## polar orthorhombic (Pca21) ZrO2 with Sc on 3.12% of the cation sites and Ta on 3.12% of the cation sites, stress-free, one quasi-random Zr30ScTaO64 cell
r2SCAN+rVV10 results
remark: not checked against measurements
mean optical permittivity: 5.07

## Hf-Zn compound Hf$_{2}$Zn (I4/mmm, No. 139), at the r2SCAN equilibrium geometry
PBEsol + Boltzmann transport with a constant mean free path results
remark: the same calculation in r2SCAN missed its lab check
apparent carrier density from the size of the mean Hall coefficient at 295 K: 1.95 ×10²² cm⁻³
Hall mobility at 295 K per nm of mean free path: 2.57 cm²/(V s)

## ($\bar{1}$22) twin boundary of monoclinic HfO$_{2}$
r2SCAN results
remark: from thin grains and few k-points, so it can be tenths of an eV off; the two grains' band edges are offset, which narrows the gap
highest occupied level relative to the bulk valence band maximum: 0.04 eV
lowest empty level relative to the bulk conduction band minimum: 0.07 eV

## NiCl$_{2}$ (10$\bar{1}$4), reaction Ni(SCH3)* + Cl* → Ni vacancy + NiCl(SCH3)(g) at a top Ni atom (originally bonded to 5 Cl), surface unit cell of 1.44 nm²
RPBE//r2SCAN+rVV10 results
remark: not checked against measurements
desorption energy of the etch product: 1.39 eV

## gaseous LiMe⁺, doublet, cation of: methyllithium
ωB97X-D3(BJ) results
zero-point energy: 0.876 eV
lowest harmonic wavenumber: 247 cm-1
highest harmonic wavenumber: 3255 cm-1

## a-InGaZnO (In:Ga:Zn = 2:2:1), Ga atom (bonded to 4 O at 1.81 to 1.89 Å) (the higher in coupling of 2 such), quenched, defect-free, sample ID 6
HSE06 on r2SCAN geometries results
remark: such values missed their lab check; a learned potential made the glass
quadrupole coupling C_Q of ⁷¹Ga: 21.9 MHz

## the reaction C2H2* → CHC* + H* on Al-terminated Al3Ti(110)
r2SCAN+rVV10//rev-vdW-DF2 results
remark: not checked against measurements
reaction energy (each species adsorbed separately): 0.61 eV

## low-density amorphous structure of InGaZnO$_{4}$ at 5.24 grams per cubic centimetre, Ga atom (bonded to 4 O at 1.82 to 1.86 Å), quenched, defect-free, sample ID 3
r2SCAN results
remark: such values missed their lab check; a learned potential made the glass
quadrupole coupling C_Q of ⁷¹Ga: -15.3 MHz
field-gradient asymmetry η: 0.75

## gallium nitride, (O$_\text{N}$–F$_\text{N}$) defect complex, lowest-energy configuration for each charge state
HSE06 results
remark: not checked against measurements
lowest principal value of the elastic dipole (positive if it expands the crystal) (charge +1, Fermi level at the valence band top): -2.3 eV
middle principal value of the elastic dipole (positive if it expands the crystal) (charge +1, Fermi level at the valence band top): 9.2 eV
highest principal value of the elastic dipole (positive if it expands the crystal) (charge +1, Fermi level at the valence band top): 15.9 eV

## mixed SH- and H-terminated Ge(100)-(2×1), one of each on every dimer, SH all on one side of the dimer row, reaction S-H* + MoO2Cl2 → S-MoO2Cl* + HCl (first ligand exchange), surface cell area 1.28 nm²
rev-vdW-DF2//r2SCAN+rVV10 results
remark: not checked against measurements
adsorption energy before reaction (negative if bound): -0.53 eV
reaction energy (from the separated reactants to the separated products): -0.05 eV
reaction energy (from the separated reactants to the separated products, at the best site found): -0.09 eV
reaction energy (from the separated reactants to the adsorbed products, before desorption): -0.08 eV
desorption energy of the gaseous product: 0.03 eV

## B-tantalum pentoxide (C2/c, No. 15), Mg$_\text{Ta}$ defect, chemical potentials referenced to the elemental phases
r2SCAN with HSE06 band edges results
remark: not checked against measurements
formation energy with Fermi level in mid gap: 4.81 eV
most stable charge with Fermi level in mid gap: -3 e

## bixbyite In2O3 (Ia-3), interstitial N, in the lowest form on its migration path
PBEsol results
remark: a rival form or path lies close; not checked against measurements
lowest principal value of the elastic dipole (positive if it expands the crystal) (charge +3, Fermi level at the valence band top): 15.7 eV
middle principal value of the elastic dipole (positive if it expands the crystal) (charge +3, Fermi level at the valence band top): 18.2 eV
highest principal value of the elastic dipole (positive if it expands the crystal) (charge +3, Fermi level at the valence band top): 20.5 eV

## atomic H adsorbed on Si-terminated MnP-type RhSi(011) (axes b < a < c)
rev-vdW-DF2 results
net Bader charge on the adsorbate: -0.63 e
work function change on adsorption (one adsorbate per 1.58 nm²): 0.08 eV
highest harmonic wavenumber of the adsorbate: 2032 cm-1

## Cl on O's site in amorphous In-Zn oxide (In:Zn = 1:5), at an O site originally bonded to Zn at 1.96 Å, Zn at 1.99 Å, Zn at 2.01 Å, Zn at 2.09 Å, Fermi level at the conduction band minimum, against ½Cl2 and ½O2
r2SCAN results
remark: a learned potential made the glass; not checked against measurements; one site in one model
formation energy (charge +1): 1.18 eV

## Al(C$_{2}$H$_{5}$)$_{3}$(ads) + TiCl$_{4}$(ads) → Al(C$_{2}$H$_{5}$)$_{3}$Cl(ads) + TiCl$_{3}$(ads) on Al-terminated γ-TiAl(110)
rev-vdW-DF2 results
remark: this method puts whole depositions too far uphill
reaction energy (each species adsorbed separately): 0.49 eV

## amorphous In-Ga oxide (In:Ga = 3:1), O atom (bonded to 2 In and 1 Ga; 3.94 Å from the defect) at an O vacancy (charge 0; the missing O was bonded to 1 In and 2 Ga; nearest metals Ga at 2.0 Å, In at 2.0 Å, Ga at 2.7 Å, Ga at 3.2 Å and In at 3.5 Å)
LAK on r2SCAN geometries results
remark: such values missed their lab check; a learned potential made the glass
quadrupole coupling C_Q of ¹⁷O: 5.38 MHz

## hcp Ti(0001) interlayer of 4 atomic planes between fcc Ir(111) leads, bottom/middle/top, surface cell ratio 16:13:16, ε$_{max}$ = 1.8%, in-plane rotation of close-packed rows between adjacent crystals 14° (lower interface), 14° (upper interface), twin-related leads
r2SCAN results
remark: this method missed its lab check; an idealized interface
work of adhesion (between the Ti and the upper Ir): 5.61 J/m²

## Ni_6 cluster on the clean distorted cubic TaN(100) surface, before reaction with the surface
RPBE results
remark: the same calculation in r2SCAN+rVV10 missed its lab check; rests on an intact structure that is metastable against reacting with the surface; the heaped form may be barely stable, or a saddle; a soft, vacancy-free slab, unlike the real crystal; the flat form isn't level
energy of the heaped or upright form less the flat-lying form: 0.50 eV

## Zr-Rh-In compound Zr$_{5}$Rh$_{2}$In$_{4}$ (Pbam, No. 55), r2SCAN-optimized geometry with lattice parameters c < a < b
LAK + Boltzmann transport with a constant mean free path results
remark: the same calculation in r2SCAN missed its lab check; so anisotropic that a polycrystal's value can lie far from the mean
ordinary weak-field Hall coefficient at 295 K (negative if electron-like) (field along a): -12.3 ×10⁻¹⁰ m³/C
ordinary weak-field Hall coefficient at 295 K (negative if electron-like) (field along b): -6.96 ×10⁻¹⁰ m³/C
ordinary weak-field Hall coefficient at 295 K (negative if electron-like) (field along c): -33.1 ×10⁻¹⁰ m³/C
ordinary weak-field Hall coefficient at 295 K (negative if electron-like) (averaged over directions): -17.5 ×10⁻¹⁰ m³/C

## reaction Mo(CH2CHCH2)Cp(CO)2* + O* → Mo(CH2CHCH)Cp(CO)2* + OH* on Mo(110)
RPBE//rev-vdW-DF2 results
activation barrier from the separately adsorbed reactants: 1.78 eV

## Ni2Al3 (P-3m1), 0.2 at.% excess Ni
r2SCAN + transition-state theory with r2SCAN vibrations results
remark: this method missed its lab check on diffusion in compounds; leaves out a mechanism that could be faster; a lower path may exist
Arrhenius activation energy at 300 °C of the net-transport (not tracer) diffusivity of Ni (in the basal plane): 2.68 eV
log10 of the net-transport (not tracer) diffusivity of Ni in cm²/s at 100 °C (in the basal plane): -39.0
log10 of the net-transport (not tracer) diffusivity of Ni in cm²/s at 300 °C (in the basal plane): -26.4
log10 of the net-transport (not tracer) diffusivity of Ni in cm²/s at 400 °C (in the basal plane): -22.9
prefactor of the net-transport (not tracer) diffusivity of Ni (in the basal plane): 0.001 cm²/s
activation volume of the net-transport (not tracer) diffusivity of Ni (in the basal plane): 0.34 atomic volumes

## an extra Ru atom in amorphous NbN, relaxed from the largest voids, mean over sites
r2SCAN results
remark: this method missed its lab check; a learned potential made the glass; the glass settled further at some sites; single hops understate the barrier to diffusion
barrier of the easiest single hop: 1.89 eV
solution energy at the easiest hop's saddle (against bulk Ru): 2.38 eV

## polar orthorhombic ZrO$_{2}$ whose cation sites are 3.12% La and 3.12% Al, with 1.56% of the O sites vacant to compensate, stress-free, single Zr$_{30}$LaAlO$_{63}$ special quasirandom structure, collective polarization reversal through the nonpolar tetragonal intermediate
r2SCAN results
remark: the same calculation in r2SCAN+rVV10 missed its lab check; real films switch at far lower fields
intrinsic coercive field from the path's steepest slope (forward): 8.1 MV/cm
intrinsic coercive field from the path's steepest slope (backward): 6.1 MV/cm

## amorphous Al$_{2}$O$_{3}$ surface bearing 7.2 OH groups per nm², Mo(CO)6 adsorbed on a full inhibitor layer of methanesulfonic acid (bound by MeSO3H + OH* → CH3SO3* + H2O; 3.6 per nm²), less one molecule per cell,, 1.11 nm² surface unit cell
transition-state theory on ωB97M-V//r2SCAN+rVV10 results
remark: not checked against measurements; one patch of a glass that a learned potential made; the slab has a lower form; with estimated vibrations
Arrhenius activation energy of molecular desorption (250 °C): 0.72 eV
log10 of the rate constant of molecular desorption in s⁻¹ (150 °C): 7.8
log10 of the rate constant of molecular desorption in s⁻¹ (250 °C): 9.5
log10 of the rate constant of molecular desorption in s⁻¹ (350 °C): 10.6

## a-Al$_{3}$O$_{3}$N, reaction Al-O + H2O → Al-OH + H-O of one molecule with one Al-O bond, one representative bond, length 1.72 Å, reacting Al center with 3 O and 1 N neighbors, departing O with 3 Al at 109° and 144° relative to the bond
r2SCAN on r2SCAN+rVV10 geometries results
remark: barely checked against measurements; a learned potential made the glass; other bonds change too; probably about 0.2 eV too low, to judge by coupled cluster on molecules; the search is unsure in glasses with a metal; the attacked bond doesn't fully break; includes a lasting rearrangement of the glass
transition-state energy (relative to the free gas and the empty glass): 1.67 eV

## rutile cell of 16 TiO$_{2}$ formula units with 2 Ti replaced with Al and 1 O atom removed, lowest arrangement found, (100) film at 0% biaxial strain, space group Fmm2, the ideal rutile cell's axes, single domain at 0 K and fixed strain
r2SCAN+rVV10 with PBEsol's Born charges and ε∞ results
remark: this method missed its lab check; functionals give different space groups; the cell is polar, so this may be a frozen ferroelectric's response; undoped rutile TiO2 comes out much too soft
permittivity between fields of ±1 MV/cm (normal to the film): 87.1
polarization induced by 1 MV/cm (normal to the film, in the stiffer sense): 7.02 μC/cm²
energy density stored at 1 MV/cm (normal to the film, in the stiffer sense): 3.30 J/cm³

## the aqueous cleavage of the Si-O bond of Si(OH)3-OSiH3 (a cluster model of SiO2) by OH⁻, 2 further explicit waters, etchant at 1 mol/L, associative path
PBE0-D3(BJ)/SMD//B3LYP-D4 results
remark: this method missed its lab check; the change with temperature is unreliable
log10 of the Eyring rate per bond in s⁻¹ (80 °C, 1 mol/L of etchant): 4.3

## O vacancy with added 2 H near the interface of amorphous SiO$_{2}$ on amorphous InGaZnO$_{4}$ (model 2), at a depth of 2.3 Å in amorphous InGaZnO$_{4}$ from interface 1
HISS results
remark: one site in one model; one charge is only metastable; the glass itself may hold the carrier; the passivant doesn't stay bonded at the defect; the defect moves or rebonds away from this site; an unsure charge correction; its depth differs with its charge; the same calculation in HSE06 missed its lab check
transition level above valence band of amorphous InGaZnO4 (+4/+2): 3.99 eV
transition level above valence band of amorphous InGaZnO4 (+4/0): 3.65 eV

## α-cristobalite SiO$_{2}$(101) with a surface F concentration of 4.9 × 10¹⁴ atoms/cm², etch step (*O)3SiF + ClF3(g) → (*O)2SiF2 + *OClF2 (ClF3 breaking the Si-O back bond), 1.63 nm² supercell
r2SCAN+rVV10 results
remark: not checked against measurements; other bonds change too
reaction energy (from the separated reactants to the product): 0.25 eV

## aqueous cleavage of the Sn-O bond of Sn(OH)3-OIn(OH)2(H2O) (a cluster model of an oxide of In, Ga, Zn or Sn, such as IGZO or ITO) by oxalic acid, 3 additional explicit H₂O, etchant at 1 mol L⁻¹, path starting with binding of the new group at the metal center
r2SCAN-D4/SMD//B3LYP-D4 results
remark: this method missed its lab check; the vibrations don't confirm a saddle; includes the metal's uptake of water; the metal may hold too few waters; forms with a further bridge, which can be much lower, were left out
Gibbs energy of the first transition state relative to the separated reactants (Sn-O forms, 25 °C): -20.5 kJ/mol

## copper (Fm$\bar{3}$m, No. 225), constant hydrostatic P = 4 GPa, tension ∥ [100], other σ$_{ij}$ relaxed, σ and ε referenced to the state under P alone
r2SCAN results
remark: not checked against measurements; approximate; only a few wavevectors were tested
true stress at the first instability (an elastic one): 10.4 GPa
engineering tensile strain at the first instability: 9.1 %

## one molybdenum adatom on a 1×1 commensurate silver overlayer two atomic layers thick on W(110)
r2SCAN+rVV10 results
remark: a lower site may have been missed; the added element's arrangement is assumed
distance to the nearest Ag atom (at its lowest site): 2.83 Å
height above the clean surface's outermost atom (at its lowest site): 2.14 Å
Bader charge (at its lowest site): 0.37 e
magnitude of its Hirshfeld spin moment (at its lowest site): 4.55 μB